DFT results

the triclinic Zn13CrO14 (0 0 1) surface [P1, no. 1] was studied in PET-MAD, on structures that it relaxed and DFT didn't (remark: on the second side of (001), next to Cr), where its NH3 dissociation barrier starting from the gas-phase molecule, with energies and relaxed structures from a machine-learned interatomic potential equals 0.28 eV, its dissociation barrier of adsorbed NH3 (MLIP, on MLIP-relaxed structures) equals 1.23 eV, its energy of the NH3 dissociation transition state, optimised and evaluated with a machine-learned interatomic potential equals 0.28 eV and its co-adsorption energy of neighbouring NH3 fragments from a machine-learning interatomic potential at its own optimised geometries equals -0.23 eV.
Within r2SCAN, rhombohedral Zn3IO6 [R3, no. 146] is found to have a theoretical density of 5.83 g cm⁻³ and a cohesive energy (E_coh) of 3.32 eV/atom.
KTeOF3 [Pm] was studied in HSEsol, where its calculated smallest valence-to-conduction band separation at the same k-point equals 5.54 eV, its calculated E_g (with SOC) equals 5.03 eV, its theoretical density equals 3.64 g cm⁻³ and its decomposition energy ΔE_d (compound minus competing phases) equals 79 meV per atom.
the tetragonal ZrSiO (2 0 1) surface [P4/nmm, no. 129] was studied in r2SCAN, where its surface energy per unit area equals 1.16 J/m^2.